{"compound": "Al2La3O9Ti", "space_group": "Cmmm", "system": "Vac_O^{0} defect (site 2 of 4), vs. pure elements, 30 atoms/cell", "method": "PBEsol", "formation energy [eV]": 5.85}
{"compound": "Y2Au3AgGa4", "space_group": "P-4m2", "system": "neutral Au vacancy (5-fold site), 30-atom cell, from the pure elements", "method": "PET-MAD-S 1.6 (machine-learned potential)", "formation energy [eV]": 1.34}
{"compound": "Al2As5B2In", "space_group": "P1", "system": "Vac_B^{0} defect (site 2 of 2), vs. pure elements, 30 atoms/cell", "method": "HSE06", "remark": "doubtful: it includes the strain energy of another functional's geometry", "formation energy [eV]": 0.96}
{"compound": "MnPSr", "space_group": "P4/nmm", "system": "Vac_Sr^{0} defect, vs. pure elements, 24 atoms/cell", "method": "SCAN+rVV10", "remark": "doubtful: it includes the strain energy of another functional's geometry", "formation energy [eV]": 2.12}
{"compound": "SnTiZr2", "space_group": "P4/mmm", "system": "Vac_Ti^{0} defect, vs. pure elements, 32 atoms/cell", "method": "PBEsol", "formation energy [eV]": 1.47}
{"compound": "AlInMg", "space_group": "P4/nmm", "system": "Vac_In^{0} defect, vs. pure elements, 54 atoms/cell", "method": "HSE06", "remark": "doubtful: it includes the strain energy of another functional's geometry", "formation energy [eV]": 0.41}
{"compound": "AuC2Nb4Zn", "space_group": "P-6m2", "system": "Vac_Nb^{0} defect (site 2 of 2), vs. pure elements, 32 atoms/cell", "method": "r2SCAN", "formation energy [eV]": 3.69}
{"compound": "barium titanate", "space_group": "C2/m", "system": "Vac_O^{0} defect (site 2 of 3), vs. pure elements, 30 atoms/cell", "method": "r2SCAN", "formation energy [eV]": 6.01}
{"compound": "Bi3Mg4", "space_group": "I-43d", "system": "Vac_Mg^{0} defect, Bi-rich environment, 28 atoms per supercell", "method": "LDA", "remark": "doubtful: it includes the strain energy of another functional's geometry", "formation energy [eV]": 0.92}
{"compound": "InMg9Sn2", "space_group": "P4/mmm", "system": "H_i^{0} defect, vs. pure elements, 24 atoms/cell", "method": "mBEEF", "remark": "doubtful: it includes the strain energy of another functional's geometry", "formation energy [eV]": 0.22}
{"compound": "LaIr2Ga2", "space_group": "I4/mmm", "system": "neutral Ga vacancy, 25-atom cell, from the pure elements", "method": "r2SCAN", "formation energy [eV]": 3.04}
{"compound": "Cd3Zr", "space_group": "Pm-3m", "system": "Cd_Zr^{0} defect, Cd-rich environment, 32 atoms per supercell", "method": "LDA", "remark": "doubtful: it includes the strain energy of another functional's geometry", "formation energy [eV]": 0.43}